Task: estimate the DD-RSH-CAM result for a B_i center in alpha-quartz germanium dioxide (space group P3121) (remark: a lower state may be missing; not converged with the cell's size; the host's gap may be too wide; this method missed its lab check).
Answer: trap depth Ec − Et (+1/−1) 1.43 eV